compound & symmetry & method & result \\
\hline
CsBrF₆ & No. 148 & r2SCAN + spin-orbit coupling & valence-band spin splitting Δv 0.00 meV; spin-splitting coefficient αVB 0.00 eV Å; spin-orbit split-off energy of the conduction band 0.44 eV; SOC-induced conduction-band spin splitting 0.00 meV; CB spin-splitting coefficient α 0.00 eV Å \\
Li₂AtBr & No. 156 & r2SCAN + spin-orbit coupling & valence-band spin splitting Δv 0.00 meV; SOC-induced conduction-band spin splitting 0.00 meV; CB spin-splitting coefficient α 0.08 eV Å \\
MgTe & P4/nmm & r2SCAN + spin-orbit coupling & valence-band spin splitting Δv 0.00 meV; spin-splitting coefficient αVB 0.00 eV Å; SOC-induced conduction-band spin splitting 0.00 meV; CB spin-splitting coefficient α 0.00 eV Å \\
CsNaNiH₆ & No. 149 & r2SCAN + spin-orbit coupling & valence-band spin splitting Δv 7 meV; SOC-induced conduction-band spin splitting 0.00 meV; CB spin-splitting coefficient α 0.11 eV Å \\
KLiMgCl4 & P21/m & r2SCAN + spin-orbit coupling & valence-band spin splitting Δv 0.00 meV; spin-splitting coefficient αVB 0.00 eV Å; SOC-induced conduction-band spin splitting 0.00 meV; CB spin-splitting coefficient α 0.00 eV Å \\
Rb₄CdV₅O₁₅Cl & No. 75 & r2SCAN + spin-orbit coupling & valence-band spin splitting Δv 1 meV; SOC-induced conduction-band spin splitting 0.00 meV \\
MgCuP & No. 186 & r2SCAN + spin-orbit coupling & valence-band spin splitting Δv 0.00 meV; SOC-induced conduction-band spin splitting 2 meV \\
In₃ZrCl₇ & No. 8 & r2SCAN + spin-orbit coupling & valence-band spin splitting Δv 0.00 meV; spin-splitting coefficient αVB 0.08 eV Å; SOC-induced conduction-band spin splitting 3 meV \\
Ca₆As₂PI₃ & No. 12 & r2SCAN + spin-orbit coupling & valence-band spin splitting Δv 0.00 meV; spin-splitting coefficient αVB 0.00 eV Å; SOC-induced conduction-band spin splitting 0.00 meV; CB spin-splitting coefficient α 0.00 eV Å \\
K₃ClF₂ & No. 71 & r2SCAN + spin-orbit coupling & valence-band spin splitting Δv 0.00 meV; spin-splitting coefficient αVB 0.00 eV Å; SOC-induced conduction-band spin splitting 0.00 meV; CB spin-splitting coefficient α 0.00 eV Å \\
Hf2N2Te & Immm & r2SCAN + spin-orbit coupling & valence-band spin splitting Δv 0.00 meV; spin-splitting coefficient αVB 0.00 eV Å; SOC-induced conduction-band spin splitting 0.00 meV; CB spin-splitting coefficient α 0.00 eV Å \\
Cd₄GeSe₆ & No. 9 & r2SCAN + spin-orbit coupling & valence-band spin splitting Δv 0.00 meV; spin-splitting coefficient αVB 0.12 eV Å; SOC-induced conduction-band spin splitting 0.00 meV \\